crystal & space group & functional & remark & result \\
\hline
CaRbSbCl6 & P312, no. 149 & PET-MAD-S 1.6 (machine-learned potential) & - & isotropic shear modulus μ (Hill approximation) 4.67 GPa; Hill Young's modulus EH 12.54 GPa; elastic stiffness coefficient c11 26.96 GPa; elastic stiffness coefficient c12 18.07 GPa; elastic stiffness coefficient c13 9.59 GPa; elastic stiffness coefficient c33 11.46 GPa \\
MoW6Al & R-3m & EAM (force field) & - & isotropic shear modulus μ (Hill approximation) 117.8 GPa; Hill Young's modulus EH 306.0 GPa; elastic stiffness coefficient c11 415.4 GPa; elastic stiffness coefficient c12 174.9 GPa; elastic stiffness coefficient c13 170.5 GPa; elastic stiffness coefficient c33 415.2 GPa \\
Sb4Te2S & R-3m & r2SCAN+D3(BJ) & - & isotropic shear modulus μ (Hill approximation) 19.92 GPa; Hill Young's modulus EH 49.20 GPa; elastic stiffness coefficient c11 88.09 GPa; elastic stiffness coefficient c12 23.57 GPa; elastic stiffness coefficient c13 22.26 GPa; elastic stiffness coefficient c33 24.51 GPa \\
ZnAgAsO4 & I-4, no. 82 & SevenNet-0 (machine-learned potential) & - & isotropic shear modulus μ (Hill approximation) 16.88 GPa; Hill Young's modulus EH 45.16 GPa; elastic stiffness coefficient c11 77.37 GPa; elastic stiffness coefficient c12 48.61 GPa; elastic stiffness coefficient c13 37.11 GPa; elastic stiffness coefficient c33 45.00 GPa \\
In8CuCoNi2 & P422, no. 89 & PET-OMat-S (machine-learned potential) & - & isotropic shear modulus μ (Hill approximation) 19.86 GPa; Hill Young's modulus EH 53.80 GPa; elastic stiffness coefficient c11 104.3 GPa; elastic stiffness coefficient c12 65.40 GPa; elastic stiffness coefficient c13 47.41 GPa; elastic stiffness coefficient c33 61.27 GPa \\
ZnMnF4 & P-1, no. 2 & DFT-PBEsol & not the ground state & isotropic shear modulus μ (Hill approximation) 27.56 GPa; Hill Young's modulus EH 75.10 GPa; Γ-point frequency of the computational cell's topmost phonon branch 473.4 1/cm; largest local magnetic moment (spin contribution) 4.327 μB; relative energy vs. Pnc2 ordering 1.213 meV/atom; νH 0.363 \\
W5Ti4Ta & P4/mmm, no. 123 & DFT-r2SCAN & doubtful & isotropic shear modulus μ (Hill approximation) 43.36 GPa; Hill Young's modulus EH 121.7 GPa; νH 0.403; longitudinal wave velocity of the polycrystalline aggregate 4.469 km/s; aggregate shear-wave velocity VS 1.802 km/s; Debye temperature derived from elastic moduli 240.8 K \\
Bi2SeO6 & Ccce & MACE-MPA-0 (machine-learned potential) & - & isotropic shear modulus μ (Hill approximation) 41.62 GPa; Hill Young's modulus EH 113.2 GPa; νH 0.360; longitudinal wave velocity of the polycrystalline aggregate 5.011 km/s; aggregate shear-wave velocity VS 2.341 km/s; Debye temperature derived from elastic moduli 322.5 K \\